Computed values

| Formula | Symmetry | Method | Result |
|---|---|---|---|
| V-Pt-Al compound VPt2Al3 | C2/m | PET-OMat, harmonic, on a structure that the potential relaxed and DFT didn't | lowest Γ-point optical phonon frequency from a machine-learned potential (negative if imaginary) 88 cm-1; ML-potential frequency of the top Gamma-point phonon excluding the LO shift 363 cm-1; minimum phonon frequency over cell-doubling q-points with a machine-learned interatomic potential (negative values denote imaginary frequencies) 66 cm-1; largest imaginary phonon frequency from a machine-learning potential (given as negative, 0 if none) 0 cm-1; maximum phonon frequency (machine-learning potential) 389 cm-1; ⟨ω_ph⟩ (ML potential) 202 cm-1 |
| SmAlSF4 | C2/m | PET-OMat, harmonic, on a structure that the potential relaxed and DFT didn't | lowest Γ-point optical phonon frequency from a machine-learned potential (negative if imaginary) 31 cm-1; ML-potential frequency of the top Gamma-point phonon excluding the LO shift 649 cm-1; minimum phonon frequency over cell-doubling q-points with a machine-learned interatomic potential (negative values denote imaginary frequencies) 22 cm-1; maximum phonon frequency (machine-learning potential) 690 cm-1 |
| NdZr3Ta2 | P4/nmm | PET-OMat, harmonic, on a structure that the potential relaxed and DFT didn't | lowest Γ-point optical phonon frequency from a machine-learned potential (negative if imaginary) 4 cm-1; ML-potential frequency of the top Gamma-point phonon excluding the LO shift 187 cm-1; minimum phonon frequency over cell-doubling q-points with a machine-learned interatomic potential (negative values denote imaginary frequencies) 2 cm-1; largest imaginary phonon frequency from a machine-learning potential (given as negative, 0 if none) 0 cm-1; maximum phonon frequency (machine-learning potential) 187 cm-1; ⟨ω_ph⟩ (ML potential) 98 cm-1 |
| Ir-Cu-Ag compound IrCu2Ag | P4/nmm | PET-MAD, harmonic, on a structure that the potential relaxed and DFT didn't | lowest Γ-point optical phonon frequency from a machine-learned potential (negative if imaginary) 5 cm-1; ML-potential frequency of the top Gamma-point phonon excluding the LO shift 246 cm-1; minimum phonon frequency over cell-doubling q-points with a machine-learned interatomic potential (negative values denote imaginary frequencies) -20 cm-1; largest imaginary phonon frequency from a machine-learning potential (given as negative, 0 if none) -20 cm-1; maximum phonon frequency (machine-learning potential) 254 cm-1 |
| BaV2O2F8 | P-1 | a learned potential, harmonic, on a structure that the potential relaxed and DFT didn't | lowest Γ-point optical phonon frequency from a machine-learned potential (negative if imaginary) 17 cm-1; ML-potential frequency of the top Gamma-point phonon excluding the LO shift 1089 cm-1; minimum phonon frequency over cell-doubling q-points with a machine-learned interatomic potential (negative values denote imaginary frequencies) 7 cm-1; largest imaginary phonon frequency from a machine-learning potential (given as negative, 0 if none) 0 cm-1; maximum phonon frequency (machine-learning potential) 1089 cm-1; ⟨ω_ph⟩ (ML potential) 316 cm-1 |
| LaFe4Si2 (lanthanum iron silicide) | P6_3/mmc | PET-OMat, harmonic, on a structure that the potential relaxed and DFT didn't | lowest Γ-point optical phonon frequency from a machine-learned potential (negative if imaginary) 63 cm-1; ML-potential frequency of the top Gamma-point phonon excluding the LO shift 336 cm-1; minimum phonon frequency over cell-doubling q-points with a machine-learned interatomic potential (negative values denote imaginary frequencies) 34 cm-1; largest imaginary phonon frequency from a machine-learning potential (given as negative, 0 if none) 0 cm-1; maximum phonon frequency (machine-learning potential) 345 cm-1; ⟨ω_ph⟩ (ML potential) 218 cm-1 |
| SnTeO4 | C2 | PET-MAD, harmonic, on a structure that the potential relaxed and DFT didn't | lowest Γ-point optical phonon frequency from a machine-learned potential (negative if imaginary) 18 cm-1; ML-potential frequency of the top Gamma-point phonon excluding the LO shift 794 cm-1; minimum phonon frequency over cell-doubling q-points with a machine-learned interatomic potential (negative values denote imaginary frequencies) 7 cm-1; largest imaginary phonon frequency from a machine-learning potential (given as negative, 0 if none) 0 cm-1; maximum phonon frequency (machine-learning potential) 812 cm-1; ⟨ω_ph⟩ (ML potential) 349 cm-1 |
| GaSi5 (gallium silicide) | P-3m1 | PET-MAD, harmonic, on a structure that the potential relaxed and DFT didn't | lowest Γ-point optical phonon frequency from a machine-learned potential (negative if imaginary) 11 cm-1; ML-potential frequency of the top Gamma-point phonon excluding the LO shift 510 cm-1; minimum phonon frequency over cell-doubling q-points with a machine-learned interatomic potential (negative values denote imaginary frequencies) 6 cm-1; largest imaginary phonon frequency from a machine-learning potential (given as negative, 0 if none) 0 cm-1; maximum phonon frequency (machine-learning potential) 510 cm-1; ⟨ω_ph⟩ (ML potential) 296 cm-1 |
| palladium(II) selenide (PdSe) | R-3m | PET-MAD, harmonic, on a structure that the potential relaxed and DFT didn't | lowest Γ-point optical phonon frequency from a machine-learned potential (negative if imaginary) 96 cm-1; ML-potential frequency of the top Gamma-point phonon excluding the LO shift 221 cm-1; minimum phonon frequency over cell-doubling q-points with a machine-learned interatomic potential (negative values denote imaginary frequencies) 29 cm-1; largest imaginary phonon frequency from a machine-learning potential (given as negative, 0 if none) 0 cm-1; maximum phonon frequency (machine-learning potential) 223 cm-1; ⟨ω_ph⟩ (ML potential) 138 cm-1 |
| MoNi2ZnP3 (molybdenum nickel zinc phosphide) | Pm | PET-MAD, harmonic, on a structure that the potential relaxed and DFT didn't | lowest Γ-point optical phonon frequency from a machine-learned potential (negative if imaginary) 20 cm-1; ML-potential frequency of the top Gamma-point phonon excluding the LO shift 402 cm-1; minimum phonon frequency over cell-doubling q-points with a machine-learned interatomic potential (negative values denote imaginary frequencies) -29 cm-1; largest imaginary phonon frequency from a machine-learning potential (given as negative, 0 if none) -29 cm-1; maximum phonon frequency (machine-learning potential) 404 cm-1 |
| La3Si3Sb | Cmcm | PET-MAD, harmonic, on a structure that the potential relaxed and DFT didn't | lowest Γ-point optical phonon frequency from a machine-learned potential (negative if imaginary) 31 cm-1; ML-potential frequency of the top Gamma-point phonon excluding the LO shift 392 cm-1; minimum phonon frequency over cell-doubling q-points with a machine-learned interatomic potential (negative values denote imaginary frequencies) 17 cm-1; largest imaginary phonon frequency from a machine-learning potential (given as negative, 0 if none) 0 cm-1; maximum phonon frequency (machine-learning potential) 392 cm-1; ⟨ω_ph⟩ (ML potential) 145 cm-1 |
| La2GeTe4 | P-4m2 | PET-MAD, harmonic, on a structure that the potential relaxed and DFT didn't | lowest Γ-point optical phonon frequency from a machine-learned potential (negative if imaginary) 5 cm-1; ML-potential frequency of the top Gamma-point phonon excluding the LO shift 240 cm-1; minimum phonon frequency over cell-doubling q-points with a machine-learned interatomic potential (negative values denote imaginary frequencies) -12 cm-1; largest imaginary phonon frequency from a machine-learning potential (given as negative, 0 if none) -12 cm-1; maximum phonon frequency (machine-learning potential) 240 cm-1 |
| Y2Cu2MgS5 (yttrium copper magnesium sulfide) | Cmcm | PET-MAD, harmonic, on a structure that the potential relaxed and DFT didn't | lowest Γ-point optical phonon frequency from a machine-learned potential (negative if imaginary) 44 cm-1; ML-potential frequency of the top Gamma-point phonon excluding the LO shift 346 cm-1; minimum phonon frequency over cell-doubling q-points with a machine-learned interatomic potential (negative values denote imaginary frequencies) 26 cm-1; largest imaginary phonon frequency from a machine-learning potential (given as negative, 0 if none) 0 cm-1; maximum phonon frequency (machine-learning potential) 352 cm-1; ⟨ω_ph⟩ (ML potential) 195 cm-1 |
| Na-Ti-Hg compound NaTiHg | Pbcm | PET-OMat, harmonic, on a structure that the potential relaxed and DFT didn't | lowest Γ-point optical phonon frequency from a machine-learned potential (negative if imaginary) 6 cm-1; ML-potential frequency of the top Gamma-point phonon excluding the LO shift 265 cm-1; minimum phonon frequency over cell-doubling q-points with a machine-learned interatomic potential (negative values denote imaginary frequencies) -33 cm-1; largest imaginary phonon frequency from a machine-learning potential (given as negative, 0 if none) -33 cm-1; maximum phonon frequency (machine-learning potential) 265 cm-1 |
| Eu3Dy2Si3 | I4/mcm | PET-OMat, harmonic, on a structure that the potential relaxed and DFT didn't | lowest Γ-point optical phonon frequency from a machine-learned potential (negative if imaginary) -20 cm-1; ML-potential frequency of the top Gamma-point phonon excluding the LO shift 354 cm-1; minimum phonon frequency over cell-doubling q-points with a machine-learned interatomic potential (negative values denote imaginary frequencies) -20 cm-1; largest imaginary phonon frequency from a machine-learning potential (given as negative, 0 if none) -20 cm-1; maximum phonon frequency (machine-learning potential) 354 cm-1 |
| Mg2ZrAu | P3 | PET-OMat, harmonic, on a structure that the potential relaxed and DFT didn't | lowest Γ-point optical phonon frequency from a machine-learned potential (negative if imaginary) 21 cm-1; ML-potential frequency of the top Gamma-point phonon excluding the LO shift 317 cm-1; minimum phonon frequency over cell-doubling q-points with a machine-learned interatomic potential (negative values denote imaginary frequencies) 10 cm-1; largest imaginary phonon frequency from a machine-learning potential (given as negative, 0 if none) 0 cm-1; maximum phonon frequency (machine-learning potential) 317 cm-1; ⟨ω_ph⟩ (ML potential) 150 cm-1 |